Simulation summary

Compound, System, Method, Remark, Base-10 logarithm of the forward reaction rate (s⁻¹ per vacant site) for the gaseous reactant at 1 Torr and 100 °C, Base-10 logarithm of the forward reaction rate (s⁻¹ per vacant site) for the gaseous reactant at 1 Torr and 200 °C, Base-10 logarithm of the forward reaction rate (s⁻¹ per vacant site) for the gaseous reactant at 1 Torr and 300 °C, Base-10 logarithm of the forward reaction rate (s⁻¹ per vacant site) for the gaseous reactant at 1 Torr and 400 °C, log10 of the first-order rate constant in s⁻¹ for barrier crossing from the adsorbed state at 100 °C, log10 of the first-order rate constant in s⁻¹ for barrier crossing from the adsorbed state at 200 °C
amorphous SiO2 with a surface OH density of 4.1 nm⁻², "reaction (O)2Sn(NMe2)2* + H2O → (O)2Sn(NMe2)(OH)* + HNMe2 (co-reactant's ligand exchange; following O-H* + Sn(NMe2)4 → O-Sn(NMe2)3* + HNMe2 and then O-H* + O-Sn(NMe2)3* → (O)2Sn(NMe2)2* + HNMe2; the grafted Sn is bonded to two O of the surface), 1.45 nm² cell", transition-state theory on HSE06-D3(BJ)//r2SCAN+rVV10 with a ωB97M-V cluster correction, r2SCAN+rVV10 missed its lab check on barriers; one patch of a glass that a learned potential made; the products lie above the transition state, 3.3, 2.9, 2.7, 2.5, 5.7, 7.2